Computed values

| compound | system | functional | remark | result |
|---|---|---|---|---|
| bare RuAl(110) | ordered monolayer of the thiol C11H24S (R-SH → RS* + ½ H2, R = undecyl), 3.99 molecules per nm², 1 per cell | rev-vdW-DF2 | this kind of calculation missed its lab check; r2SCAN+rVV10's magnetism here may be an artefact; such tilts were far too large | angle between the chain axis and the surface normal 45 degrees |
| bare cubic TaN(100), distorted | etch step ClF3(g) → Cl (on 1 Ta) + 3 F (each on 1 Ta) (ClF3 breaking its Cl-F bond), 1.54 nm² cell | r2SCAN+rVV10 | not checked against measurements; no saddle was found; the ideal slab's distortion is peculiar to this cell | reaction barrier with respect to the path's starting point 0.00 eV |
| amorphous Si2N2O with 1.7 × 10¹⁴ NH2/cm², 3.4 × 10¹⁴ OH/cm² and 3.4 × 10¹⁴ NH/cm² | etch step (*N)(*O)2Si(NH2) + HF(g) → (*N)(*O)2SiF + NH3(g) (HF replacing NH2, with a neighbouring group of the surface as the proton's relay), reacting Si: initial d(Si-O) = 1.63, 1.64 Å, d(Si-N) = 1.71, 1.72 Å, 1.71 Å bond broken, 1.18 nm² supercell | RPBE//r2SCAN+rVV10 | not checked against measurements; one patch of a glass that a learned potential made; one site of one small amorphous model; the surface is metastable, as it has a lower form | adsorption energy of the pre-reaction complex (negative if exothermic) -0.61 eV |
| surface reaction H2O_ads → OH_ads + H_ads on Mo(321) with 7.2 × 10¹⁴ cm⁻² of preadsorbed Cl | supercell area of 1.11 nm² | optB88-vdW//rev-vdW-DF2 | the same calculation in rev-vdW-DF2 missed its lab check on clean surfaces' barriers; any barrier to entering the layer is left out | transition-state energy referenced to the vapor-phase reactant -0.36 eV |